crystal & symmetry & case & functional & remark & result & measured \\
\hline
MnGe2F6 & C2/c & - & r2SCAN+U & - & volume 20.7 Å³/atom & - \\
Mn$_{7}$In$_{2}$O$_{10}$ & R3m & - & r2SCAN+U & - & density 4.99 g/cm³; energy above competing phases 58 meV/atom; states at Fermi level 0.01 per eV per atom & - \\
MoTc$_{2}$N$_{2}$ & R3m & - & r2SCAN & - & bulk modulus 352 GPa & - \\
cadmium dolomite (MgCd(CO$_{3}$)$_{2}$) & - & - & G0W0 with the Bethe-Salpeter equation (from r2SCAN) & estimated for the indirect exciton, with the direct one at 6.07 eV & calculated optical gap by G0W0 and the Bethe-Salpeter equation 5.28 eV & - \\
(H$_{3}$O)AsO$_{3}$ & P2$_{1}$ & - & r2SCAN & - & density 2.33 g/cm³; energy above competing phases 44 meV/atom; cohesive energy 3.74 eV/atom & - \\
yttrium iron garnet (Y$_{3}$Fe$_{5}$O$_{12}$) & C2 & - & r2SCAN+U & the magnetic order is undecided & net moment 0.25 μB/atom & Y3Fe5O12 (garnet, Ia-3d): saturation moment per atom = 0.248 μB (spontaneous moment extrapolated to 0 K) \\
lithium zinc thiophosphate (LiZnPS$_{4}$) & I$\bar{4}$ & - & HSE06 & - & calculated least direct gap 3.98 eV & - \\
CeHSe & P6$_{3}$/mmc & - & PBE & - & shear modulus 46 GPa; Young's modulus 112 GPa & - \\
CdNbO$_{3}$ & R$\bar{3}$c & treated as non-magnetic & r2SCAN & - & volume 12.1 Å³/atom & - \\
TbPdSb & P63mc & - & PBE & 4f moments left out & net moment 0.00 μB/atom & - \\
cubic perovskite calcium zirconium trioxide & - & - & r2SCAN & - & energy of formation -3.40 eV/atom & CaZrO3 (Pnma): formation enthalpy = -1765.2 kJ/mol (298 K) \\
MnGeF6 & R-3 & - & r2SCAN+U & - & largest atomic moment 4.29 μB; magnetisation 0.00 T; lead of parallel spins over the best other order -2 meV per magnetic atom & - \\
LiMnAs & P$\bar{6}$2m & - & r2SCAN & - & density 4.75 g/cm³; cohesive energy 3.13 eV/atom; states at Fermi level 0.05 per eV per atom & LiMnAs (LiMnP type, P4/nmm): density = 4.02 g/cm³ (measured density) \\
Fe$_{2}$TiO$_{6}$ & P312 & element: Fe & r2SCAN & - & range of the isomer shifts of ⁵⁷Fe's sites 0.72 mm/s; quadrupole splitting of ⁵⁷Fe 0.24 mm/s & - \\
trisodium hexafluorochromate (Na$_{3}$CrF$_{6}$) & P$\bar{3}$1c & - & r2SCAN+U & the magnetic order is undecided & largest atomic moment 2.41 μB; magnetisation 0.26 T; lead of parallel spins over the best other order 0.0 meV per magnetic atom & - \\
manganese fluosilicate (MnSiF$_{6}$) & P312 & - & r2SCAN+U & - & density 3.62 g/cm³; energy above competing phases 13 meV/atom & - \\
SrNi & P63/mmc & - & r2SCAN & - & net moment 0.20 μB/atom & - \\
Li$_{15}$Al$_{2}$Si$_{3}$ & R3m & - & PBE & - & volume 15.2 Å³/atom & - \\
double perovskite Ba2ScTaO6 & Fm-3m & - & PBEsol & - & energy of formation -3.30 eV/atom & - \\
RbCuHfTe3 & Cmcm & no spin & PBE & - & density 6.22 g/cm³; cohesive energy 3.75 eV/atom; states at Fermi level 0.07 per eV per atom & - \\
MnTeO3 & Pnma & - & r2SCAN+U & - & density 5.83 g/cm³ & - \\
LuCuAl & P$\bar{6}$2m & - & r2SCAN & - & bulk modulus 97 GPa & - \\
RbTaB$_{2}$O$_{6}$ & Pmn2$_{1}$ & - & r2SCAN & - & density 4.56 g/cm³; energy above competing phases -9 meV/atom; cohesive energy 6.59 eV/atom & - \\
K2Al2As2O7 & P-3m1 & - & r2SCAN & - & density 3.13 g/cm³; cohesive energy 4.89 eV/atom & - \\